Relaxed structures from a DFT study of an O vacancy near the interface of orthorhombic Hf0.5Zr0.5O2(100) on amorphous SiO2

They can include metastable forms and reference structures, such as a clean host or a free molecule. Learned potentials proposed many of the starting structures, and made any amorphous part.

A reaction's end (FHHf25O173Si37Zr25), relaxed in r2SCAN:
262
Lattice="11.3069 0 0 0.0483 11.343 0 0 0 25.8547" pbc="T T T"
O 11.195 10.26 0.02
O 6.741 1.052 0.106
O 2.869 6.005 0.119
O 9.309 1.852 0.243
O 4.935 7.655 0.234
O 0.352 6.773 0.284
O 7.259 8.838 0.27
O 4.887 4.118 0.382
O 2.449 10.925 0.373
Zr 9.109 4.102 0.93
Zr 2.415 1.835 0.955
Hf 1.095 4.973 0.952
Hf 3.55 9.306 1.08
Zr 11.289 8.592 1.178
Hf 5.911 2.766 1.327
Zr 4.63 5.835 1.285
Zr 6.829 10.704 1.269
Hf 10.458 0.598 1.429
Hf 8.226 7.381 1.395
O 8.793 10.726 1.731
O 4.252 1.586 1.768
O 10.912 3.674 1.817
O 6.583 6.187 1.846
O 1.854 8.433 1.875
O 7.675 3.311 2.404
O 2.016 3.395 2.444
O 5.32 10.075 2.407
O 0.926 1.076 2.46
O 9.907 7.914 2.549
O 3.175 5.571 2.638
O 8.885 5.595 2.581
O 6.481 1.019 2.72
O 4.149 7.905 2.668
O 11.028 10.223 2.682
O 0.681 6.115 2.926
O 5.272 4.021 2.988
O 7.482 8.644 2.977
O 3.003 10.711 3.024
O 9.772 1.613 3.095
Zr 4.595 0.504 3.622
Zr 0.248 2.841 3.62
Zr 7.044 5.106 3.645
Zr 2.41 7.318 3.628
Zr 9.258 9.682 3.724
Hf 7.937 1.804 4.014
Hf 3.417 4.069 4.016
Hf 10.29 6.288 4.019
Hf 5.644 8.579 3.969
Hf 1.245 10.87 3.986
O 3.472 1.975 4.449
O 10.319 4.225 4.519
O 5.807 6.515 4.468
O 1.231 8.781 4.501
O 8.07 11.09 4.509
O 0.487 1.272 5.039
O 5.046 10.327 5.031
O 7.281 3.545 5.055
O 2.739 5.801 5.121
O 9.558 8.078 5.058
O 1.663 3.546 5.246
O 8.457 5.815 5.231
O 6.156 1.289 5.315
O 3.931 8.069 5.274
O 10.704 10.371 5.28
O 4.667 4.241 5.716
O 0.171 6.508 5.724
O 6.947 8.797 5.682
O 2.454 11.07 5.723
O 9.148 2 5.76
Zr 2.283 1.79 6.299
Zr 9.088 4.07 6.312
Zr 4.556 6.331 6.298
Zr 0.053 8.62 6.291
Zr 6.83 10.883 6.292
Hf 10.348 0.619 6.625
Hf 8.106 7.413 6.607
Hf 3.624 9.664 6.626
Hf 5.84 2.867 6.668
Hf 1.342 5.123 6.676
O 6.415 6.215 7.122
O 1.902 8.536 7.142
O 8.668 10.807 7.149
O 4.112 1.731 7.181
O 10.923 3.965 7.19
O 0.806 1.124 7.631
O 7.603 3.424 7.735
O 3.121 5.647 7.709
O 9.874 7.941 7.658
O 5.377 10.223 7.659
O 8.766 5.674 7.876
O 4.247 7.965 7.883
O 11.018 10.216 7.86
O 6.494 1.16 7.956
O 1.961 3.389 7.97
O 7.489 8.541 8.338
O 9.74 1.735 8.434
O 5.217 3.94 8.438
O 0.724 6.254 8.369
O 3.026 10.805 8.39
Zr 6.925 5.208 8.945
Zr 2.473 7.422 8.913
Zr 9.181 9.747 8.908
Zr 4.717 0.638 8.972
Zr 0.154 2.869 8.987
Hf 10.185 6.416 9.221
Hf 1.188 10.841 9.189
Hf 5.675 8.688 9.295
Hf 7.901 1.905 9.357
Hf 3.401 4.037 9.373
O 5.66 6.587 9.702
O 1.176 8.779 9.677
O 10.312 4.34 9.897
O 8.116 11.233 9.86
O 3.484 1.965 9.978
O 0.593 1.221 10.179
O 2.693 5.813 10.29
O 9.586 8.158 10.256
O 5.121 10.448 10.253
O 8.401 5.962 10.446
O 10.652 10.425 10.419
O 7.293 3.695 10.46
O 6.132 1.464 10.628
O 3.855 8.194 10.573
O 1.579 3.539 10.696
O 6.957 8.902 10.953
O 9.139 2.159 11.143
O 4.632 4.285 11.077
O 11.288 6.532 11.074
O 2.255 10.853 11.168
Zr 4.421 6.398 11.479
Zr 0.108 8.677 11.473
Zr 2.174 1.582 11.568
Zr 9.045 4.247 11.559
Zr 6.718 10.942 11.646
Hf 10.04 0.444 11.803
Hf 1.179 5.231 11.945
Hf 8.217 7.568 11.862
Hf 5.905 3.054 12.13
O 6.358 6.377 12.189
O 1.794 8.243 12.336
Hf 3.329 9.505 12.343
O 8.484 10.895 12.457
O 0.35 1.466 12.736
O 10.82 3.912 12.723
O 2.954 5.838 12.877
O 9.88 8.194 12.917
O 3.525 1.075 12.987
O 8.772 5.826 13.025
O 11.021 10.332 13.004
O 5.144 10.401 13.1
O 6.142 1.263 13.152
O 4.589 7.753 13.223
O 7.432 3.837 13.276
O 1.899 3.322 13.359
O 4.578 3.492 13.621
Si 6.084 7.252 13.598
O 7.273 8.297 13.557
Si 0.298 2.81 13.65
Si 4.829 0.525 13.792
F 9.196 1.695 13.86
O 0.767 5.867 13.867
Si 10.322 9.293 14.041
Si 7.799 5.187 14.178
O 2.664 9.901 14.202
Si 3.203 3.577 14.419
Si 2.252 6.171 14.386
O 6.476 6.049 14.66
H 9.118 1.707 14.835
O 0.259 8.735 14.897
O 9.166 9.691 15.103
O 2.919 4.948 15.228
Si 1.832 8.988 15.229
O 2.497 7.499 15.258
O 4.809 0.683 15.424
O 2.938 2.396 15.504
O 8.698 5.03 15.522
O 0.37 0.419 15.922
Si 11.295 1.99 15.875
O 9.65 1.961 16.243
Si 4.175 1.854 16.383
O 9.449 7.454 16.462
O 5.166 3.146 16.567
Si 9.163 9.051 16.604
Si 9.422 5.864 16.726
O 1.727 9.674 16.725
O 0.714 2.879 17.014
O 10.881 5.198 16.982
Si 0.488 10.644 17.127
O 7.595 3.05 17.367
O 7.728 9.255 17.375
O 10.388 9.828 17.358
Si 8.921 2.239 17.705
Si 6.134 3.562 17.796
O 3.716 1.434 17.887
Si 11.257 3.954 17.961
O 8.716 5.589 18.144
O 6.185 5.139 18.186
O 0.656 0.182 18.479
O 8.553 0.874 18.472
O 9.967 3.137 18.543
Si 7.079 8.986 18.862
Si 7.406 5.86 19.023
O 5.653 2.703 19.08
O 0.835 4.401 19.209
O 7.375 7.449 19.23
O 5.475 9.081 19.195
Si 4.301 1.852 19.36
O 1.394 6.941 19.656
O 7.793 10.076 19.826
Si 8.573 0.115 19.911
O 0.728 9.441 19.894
Si 0.364 10.996 19.977
O 4.693 0.503 20.128
Si 1.257 5.472 20.324
O 10.123 11.141 20.337
O 3.367 2.685 20.406
O 7.532 5.168 20.469
Si 1.6 8.28 20.546
O 3.149 8.746 20.524
Si 4.757 8.811 20.647
O 2.697 5.12 20.933
O 7.983 1.087 21.044
O 1.121 0.449 21.109
O 5.149 4.389 21.214
Si 3.636 3.932 21.447
O 5.286 7.454 21.357
O 0.227 5.552 21.579
Si 4.747 0.171 21.718
Si 6.642 4.673 21.724
O 5.175 9.955 21.72
O 0.964 8.013 22.02
Si 7.306 1.72 22.348
O 7.303 3.323 22.281
O 3.341 0.407 22.423
O 5.818 1.111 22.475
Si 1.765 0.657 22.567
Si 0.44 6.654 22.768
O 6.534 5.791 22.89
Si 5.5 7.041 22.915
O 3.43 3.693 23.043
O 1.459 2.143 23.136
O 4.105 6.71 23.639
O 10.396 6.738 23.649
O 8.133 1.387 23.711
O 1.254 10.934 23.663
O 1.63 6.28 23.779
O 6.193 8.242 23.768
Si 2.552 2.865 24.138
Si 2.828 6.97 24.643
O 3.342 1.745 24.976
Si 7.941 1.883 25.226
Si 10.195 6.429 25.25
O 2.662 8.492 25.158
Si 5.877 8.684 25.272
Si 1.145 11.097 25.254
O 1.882 3.589 25.483
O 10.692 4.786 25.514
O 7.45 3.386 25.597
O 5.204 10.11 25.644
O 0.595 1.223 25.775
O 8.644 5.883 25.807
O 9.683 7.971 25.841

A reaction's end (FHHf25O173Si37Zr25), relaxed in r2SCAN:
262
Lattice="11.3069 0 0 0.0483 11.343 0 0 0 25.8547" pbc="T T T"
O 11.175 10.275 0.031
O 6.735 1.054 0.118
O 9.308 1.864 0.249
O 2.869 5.998 0.179
O 4.933 7.646 0.226
O 7.257 8.841 0.241
O 0.332 6.773 0.307
O 4.895 4.126 0.372
O 2.442 10.912 0.372
Zr 9.101 4.111 0.922
Hf 1.081 4.963 0.929
Zr 2.417 1.845 0.954
Hf 3.547 9.281 1.038
Zr 11.282 8.604 1.179
Hf 5.915 2.773 1.324
Zr 4.642 5.828 1.303
Zr 6.824 10.695 1.261
Hf 10.456 0.617 1.433
Hf 8.226 7.4 1.384
O 8.789 10.745 1.73
O 4.251 1.608 1.768
O 10.904 3.679 1.81
O 6.592 6.209 1.841
O 1.848 8.451 1.868
O 7.676 3.328 2.399
O 2.019 3.425 2.426
O 5.302 10.099 2.389
O 0.926 1.103 2.462
O 9.898 7.937 2.545
O 8.889 5.614 2.567
O 6.482 1.031 2.722
O 3.204 5.601 2.676
O 4.145 7.933 2.651
O 11.028 10.243 2.682
O 0.689 6.131 2.924
O 7.471 8.69 2.948
O 5.278 4.046 2.974
O 2.997 10.749 3.039
O 9.772 1.629 3.1
Zr 4.588 0.528 3.612
Zr 0.25 2.871 3.614
Zr 7.049 5.133 3.638
Zr 2.408 7.344 3.616
Zr 9.254 9.714 3.715
Hf 7.936 1.828 4.01
Hf 3.422 4.095 4.022
Hf 10.295 6.314 4.004
Hf 5.636 8.611 3.952
Hf 1.243 10.903 3.984
O 5.808 6.551 4.449
O 3.481 2.005 4.453
O 10.314 4.254 4.5
O 1.227 8.813 4.492
O 8.075 11.119 4.516
O 0.489 1.308 5.038
O 7.282 3.575 5.043
O 9.556 8.112 5.047
O 5.048 10.36 5.024
O 2.736 5.837 5.128
O 1.667 3.58 5.228
O 8.455 5.851 5.21
O 6.162 1.318 5.324
O 3.929 8.109 5.257
O 10.697 10.407 5.276
O 4.677 4.278 5.705
O 0.167 6.543 5.711
O 6.947 8.837 5.662
O 2.449 11.109 5.728
O 9.149 2.035 5.755
Zr 2.285 1.83 6.293
Zr 9.092 4.108 6.295
Zr 4.554 6.376 6.282
Zr 0.058 8.657 6.272
Zr 6.835 10.915 6.289
Hf 10.352 0.661 6.619
Hf 8.108 7.454 6.584
Hf 3.634 9.71 6.612
Hf 5.846 2.902 6.66
Hf 1.352 5.165 6.662
O 10.938 3.997 7.149
O 6.41 6.264 7.096
O 1.912 8.58 7.12
O 4.114 1.772 7.19
O 8.665 10.868 7.171
O 0.809 1.167 7.625
O 9.872 7.993 7.642
O 7.608 3.467 7.711
O 3.134 5.689 7.701
O 5.379 10.273 7.654
O 8.755 5.731 7.838
O 11.024 10.255 7.843
O 1.974 3.427 7.948
O 4.262 8.019 7.865
O 6.509 1.193 7.977
O 0.733 6.304 8.339
O 7.494 8.605 8.319
O 9.749 1.784 8.43
O 5.22 3.976 8.418
O 3.036 10.848 8.392
Zr 6.916 5.263 8.912
Zr 2.486 7.488 8.884
Zr 9.197 9.785 8.897
Zr 4.718 0.689 8.975
Zr 0.149 2.935 8.963
Hf 10.187 6.472 9.177
Hf 1.193 10.886 9.175
Hf 5.685 8.75 9.29
Hf 7.909 1.973 9.35
Hf 3.403 4.083 9.362
O 5.675 6.657 9.678
O 1.187 8.825 9.652
O 10.249 4.403 9.767
O 8.255 11.32 9.979
O 3.499 1.99 10.055
O 0.596 1.279 10.165
O 9.582 8.21 10.247
O 5.152 10.511 10.244
O 2.718 5.886 10.256
O 7.271 3.754 10.399
O 8.389 6.034 10.417
O 10.682 10.443 10.387
O 6.164 1.507 10.62
O 1.625 3.606 10.642
O 3.869 8.27 10.556
O 7.007 8.989 10.95
O 4.654 4.367 11.038
O 11.302 6.617 10.992
O 9.107 2.254 11.159
O 2.189 10.877 11.172
Zr 9.009 4.339 11.496
Zr 4.438 6.473 11.453
Zr 0.115 8.729 11.453
Zr 2.115 1.609 11.576
Hf 9.942 0.462 11.707
Zr 6.713 11.003 11.679
Hf 1.234 5.349 11.828
Hf 8.225 7.613 11.864
Hf 5.865 3.087 12.089
O 6.372 6.46 12.156
O 10.92 4.085 12.298
O 1.804 8.249 12.311
Hf 3.3 9.556 12.383
O 8.427 11.14 12.624
O 0.096 1.592 12.7
O 3.016 5.824 12.855
O 9.894 8.219 12.911
O 3.388 0.942 13.03
O 8.753 5.837 13.041
O 10.969 10.372 12.989
O 6.027 1.304 13.117
O 5.152 10.406 13.091
O 7.376 3.864 13.232
O 4.587 7.811 13.191
Si 0.117 3.029 13.429
O 1.776 3.289 13.371
O 4.434 3.397 13.521
Si 6.079 7.312 13.579
O 7.279 8.346 13.559
Si 4.766 0.515 13.791
O 0.789 5.848 13.783
Si 10.36 9.299 14.06
Si 7.745 5.193 14.171
Si 2.272 6.102 14.337
O 2.699 9.846 14.277
Si 3.114 3.488 14.408
F 10.324 3.393 14.513
O 6.418 6.077 14.612
H 0.581 1.963 14.862
O 0.319 8.707 14.861
O 2.868 4.865 15.203
O 2.551 7.402 15.221
O 9.239 9.601 15.191
Si 1.882 8.877 15.266
O 4.796 0.643 15.419
O 2.919 2.336 15.524
O 8.54 4.997 15.562
O 0.455 0.043 16.089
Si 0.035 1.585 16.165
O 9.731 1.606 16.397
Si 4.173 1.808 16.387
O 9.514 7.292 16.441
O 5.165 3.097 16.557
Si 9.413 5.709 16.733
Si 9.215 8.876 16.655
O 1.794 9.342 16.845
O 10.823 4.919 16.928
O 0.717 2.608 17.217
O 7.617 2.911 17.29
Si 0.564 10.297 17.291
O 7.779 9.082 17.423
O 10.442 9.537 17.508
Si 8.889 2.044 17.719
Si 6.183 3.462 17.764
O 3.74 1.364 17.891
Si 11.185 3.755 18.015
O 6.256 5.033 18.171
O 8.781 5.51 18.201
O 8.386 0.741 18.52
O 9.885 2.968 18.609
O 0.812 11.247 18.584
Si 7.103 8.854 18.903
O 5.693 2.622 19.061
Si 7.447 5.741 19.053
O 0.72 4.322 19.247
O 5.493 8.99 19.194
O 7.361 7.319 19.302
Si 4.337 1.786 19.357
O 1.318 6.863 19.686
O 7.812 9.921 19.895
Si 8.508 0.009 19.955
Si 0.327 10.886 20.084
O 4.729 0.451 20.151
O 0.582 9.312 20.154
Si 1.193 5.386 20.339
O 10.087 11.149 20.335
O 3.388 2.621 20.388
O 3.122 8.687 20.422
O 7.559 5.036 20.495
Si 1.599 8.173 20.6
Si 4.726 8.734 20.621
O 2.652 5.036 20.905
O 7.911 0.964 21.097
O 1.07 0.422 21.155
O 5.127 4.37 21.168
Si 3.628 3.879 21.417
O 5.219 7.378 21.359
O 0.209 5.458 21.635
Si 4.725 0.094 21.736
Si 6.614 4.596 21.727
O 5.109 9.869 21.717
O 1.152 7.848 22.125
O 7.208 3.227 22.313
O 3.313 0.358 22.417
Si 7.258 1.628 22.392
Si 1.747 0.634 22.588
O 5.787 0.987 22.558
Si 0.48 6.538 22.826
O 6.507 5.729 22.881
Si 5.47 6.977 22.913
O 3.449 3.647 23.02
O 1.458 2.125 23.147
O 8.132 1.342 23.736
O 4.083 6.644 23.656
O 10.419 6.733 23.658
O 1.235 10.913 23.683
O 6.173 8.186 23.752
O 1.618 6.114 23.881
Si 2.563 2.849 24.131
Si 2.817 6.907 24.666
O 3.347 1.732 24.979
O 2.642 8.444 25.142
Si 7.939 1.877 25.234
Si 5.873 8.666 25.248
Si 10.19 6.435 25.254
Si 1.134 11.099 25.268
O 1.893 3.582 25.473
O 10.682 4.785 25.504
O 7.449 3.384 25.589
O 5.195 10.093 25.613
O 0.597 1.23 25.782
O 8.638 5.895 25.801
O 9.681 7.984 25.832

A reaction's end (FHHf25O173Si37Zr25), relaxed in r2SCAN:
262
Lattice="11.3069 0 0 0.0483 11.343 0 0 0 25.8547" pbc="T T T"
O 11.188 10.256 0.021
O 6.733 1.047 0.12
O 2.864 6.001 0.117
O 4.931 7.654 0.236
O 9.302 1.848 0.254
O 0.348 6.765 0.283
O 7.255 8.833 0.274
O 4.877 4.11 0.391
O 2.441 10.92 0.374
Zr 9.106 4.095 0.933
Zr 2.411 1.828 0.956
Hf 1.091 4.966 0.951
Hf 3.542 9.299 1.08
Zr 11.284 8.585 1.173
Hf 5.905 2.758 1.336
Zr 4.623 5.832 1.282
Zr 6.824 10.697 1.275
Hf 10.454 0.591 1.432
Hf 8.222 7.372 1.391
O 8.79 10.718 1.734
O 4.245 1.576 1.775
O 10.908 3.667 1.822
O 6.579 6.176 1.847
O 1.848 8.424 1.878
O 7.672 3.301 2.413
O 2.011 3.386 2.449
O 5.315 10.066 2.413
O 0.921 1.068 2.467
O 9.903 7.905 2.545
O 3.172 5.561 2.638
O 8.881 5.586 2.581
O 6.475 1.011 2.727
O 4.145 7.895 2.668
O 11.025 10.213 2.683
O 0.678 6.106 2.929
O 5.269 4.007 2.999
O 7.479 8.633 2.978
O 2.996 10.7 3.029
O 9.769 1.603 3.102
Zr 4.588 0.494 3.625
Zr 0.244 2.832 3.622
Zr 7.04 5.094 3.646
Zr 2.405 7.308 3.627
Zr 9.254 9.671 3.723
Hf 7.933 1.794 4.018
Hf 3.411 4.058 4.017
Hf 10.286 6.279 4.018
Hf 5.639 8.568 3.968
Hf 1.239 10.862 3.988
O 3.463 1.964 4.453
O 10.314 4.215 4.524
O 5.801 6.501 4.47
O 1.23 8.772 4.505
O 8.064 11.078 4.508
O 0.483 1.263 5.05
O 5.041 10.314 5.031
O 7.275 3.534 5.062
O 2.733 5.79 5.123
O 9.555 8.067 5.057
O 1.657 3.537 5.25
O 8.453 5.803 5.23
O 6.153 1.275 5.32
O 3.927 8.056 5.274
O 10.702 10.361 5.281
O 4.658 4.227 5.722
O 0.163 6.496 5.726
O 6.944 8.784 5.68
O 2.446 11.06 5.73
O 9.143 1.988 5.767
Zr 2.279 1.782 6.303
Zr 9.084 4.059 6.313
Zr 4.554 6.316 6.296
Zr 0.052 8.61 6.29
Zr 6.827 10.867 6.292
Hf 10.347 0.608 6.628
Hf 8.105 7.4 6.604
Hf 3.616 9.65 6.622
Hf 5.835 2.851 6.671
Hf 1.334 5.113 6.678
O 6.411 6.202 7.125
O 1.898 8.516 7.144
O 8.673 10.789 7.137
O 4.106 1.716 7.178
O 10.915 3.954 7.199
O 5.37 10.204 7.649
O 0.805 1.117 7.652
O 7.602 3.406 7.745
O 3.115 5.632 7.711
O 9.873 7.93 7.658
O 8.763 5.661 7.875
O 4.239 7.945 7.881
O 11.03 10.209 7.864
O 6.477 1.151 7.963
O 1.946 3.384 7.972
O 7.492 8.524 8.329
O 9.734 1.716 8.443
O 5.215 3.929 8.441
O 0.72 6.252 8.374
O 3.021 10.786 8.396
Zr 6.925 5.185 8.947
Zr 2.468 7.417 8.919
Zr 9.185 9.733 8.9
Zr 4.706 0.613 8.978
Zr 0.145 2.857 8.999
Hf 10.181 6.399 9.222
Hf 1.187 10.854 9.201
Hf 5.674 8.654 9.274
Hf 7.888 1.887 9.362
Hf 3.393 4.038 9.353
O 5.647 6.551 9.7
O 1.206 8.804 9.698
O 8.07 11.202 9.804
O 3.461 1.96 9.929
O 10.308 4.329 9.906
O 0.597 1.221 10.223
O 5.132 10.405 10.23
O 2.689 5.806 10.292
O 9.588 8.147 10.256
O 8.398 5.941 10.449
O 10.662 10.425 10.414
O 7.265 3.669 10.479
O 3.858 8.169 10.575
O 6.108 1.422 10.668
O 1.587 3.535 10.701
O 6.957 8.858 10.932
O 9.142 2.134 11.121
O 4.598 4.25 11.091
O 11.296 6.533 11.068
O 2.345 10.917 11.229
Zr 4.422 6.377 11.484
Zr 0.103 8.671 11.475
Zr 2.236 1.628 11.581
Zr 9.023 4.225 11.568
Zr 6.757 10.876 11.594
Hf 10.104 0.46 11.811
Hf 1.177 5.232 11.95
Hf 8.233 7.552 11.868
Hf 5.836 3.021 12.162
O 6.357 6.377 12.188
O 1.793 8.262 12.34
Hf 3.358 9.478 12.346
O 8.539 10.811 12.354
O 10.832 3.898 12.716
O 3.895 1.378 12.821
O 0.404 1.471 12.774
O 2.946 5.861 12.886
O 9.892 8.184 12.926
O 8.769 5.811 13.026
O 11.037 10.326 13.001
O 5.151 10.477 13.068
O 4.601 7.777 13.217
O 6.429 1.246 13.264
O 7.426 3.827 13.268
O 1.938 3.341 13.372
O 7.273 8.31 13.539
Si 6.092 7.257 13.594
H 8.086 1.372 13.717
Si 0.326 2.829 13.675
O 4.658 3.657 13.709
Si 4.997 0.603 13.777
F 9.045 1.514 13.754
O 0.753 5.89 13.86
Si 10.325 9.297 14.044
Si 7.794 5.174 14.186
O 2.673 9.951 14.181
Si 3.24 3.644 14.444
Si 2.232 6.209 14.39
O 6.484 6.063 14.659
O 0.268 8.759 14.899
O 9.16 9.69 15.096
O 2.503 7.549 15.234
Si 1.839 9.04 15.218
O 2.883 4.995 15.256
O 4.86 0.734 15.398
O 2.991 2.428 15.488
O 8.691 5.037 15.529
O 0.34 0.445 15.907
Si 11.212 2.01 15.886
O 9.64 2.01 16.319
Si 4.216 1.888 16.383
O 9.453 7.462 16.453
O 5.205 3.173 16.592
Si 9.165 9.058 16.604
Si 9.419 5.873 16.733
O 1.734 9.727 16.709
O 0.715 2.897 16.988
O 10.876 5.212 16.994
Si 0.476 10.679 17.113
O 7.732 9.256 17.382
O 10.39 9.837 17.351
O 7.619 3.112 17.464
Si 8.947 2.281 17.758
Si 6.145 3.595 17.843
O 3.74 1.447 17.876
Si 11.278 3.963 17.962
O 6.169 5.176 18.229
O 8.707 5.623 18.151
O 0.645 0.201 18.477
O 8.558 0.911 18.514
O 10.002 3.174 18.608
Si 7.087 9.002 18.874
Si 7.409 5.884 19.047
O 5.643 2.724 19.11
O 0.898 4.423 19.18
O 5.479 9.092 19.199
O 7.386 7.472 19.27
Si 4.295 1.864 19.364
O 1.424 6.959 19.656
O 7.795 10.095 19.833
Si 8.58 0.13 19.931
O 0.734 9.452 19.89
Si 0.365 11.006 19.974
O 4.674 0.51 20.13
Si 1.285 5.486 20.312
O 3.358 2.695 20.412
O 10.128 11.144 20.356
O 7.543 5.18 20.489
Si 1.608 8.297 20.549
O 3.154 8.776 20.544
Si 4.764 8.828 20.652
O 2.716 5.139 20.948
O 1.132 0.454 21.105
O 7.988 1.086 21.075
O 5.158 4.383 21.235
O 5.282 7.464 21.361
Si 3.641 3.938 21.455
O 0.238 5.56 21.559
Si 4.745 0.182 21.72
Si 6.651 4.679 21.739
O 5.196 9.972 21.723
O 0.963 8.02 22.02
O 7.317 3.334 22.304
O 3.341 0.398 22.437
Si 7.302 1.731 22.363
O 5.804 1.139 22.474
Si 1.764 0.655 22.566
Si 0.44 6.654 22.756
O 6.534 5.801 22.901
Si 5.497 7.047 22.916
O 1.458 2.138 23.142
O 3.428 3.693 23.051
O 4.102 6.713 23.643
O 10.397 6.724 23.642
O 8.12 1.381 23.727
O 1.246 10.932 23.662
O 1.627 6.28 23.774
O 6.187 8.251 23.77
Si 2.551 2.861 24.141
Si 2.822 6.967 24.641
O 3.341 1.742 24.982
Si 7.932 1.879 25.238
Si 10.193 6.42 25.244
O 2.654 8.488 25.162
Si 5.872 8.684 25.275
Si 1.139 11.094 25.253
O 1.879 3.583 25.488
O 10.689 4.776 25.516
O 7.441 3.381 25.609
O 5.199 10.109 25.652
O 0.589 1.218 25.781
O 8.642 5.875 25.806
O 9.68 7.963 25.835
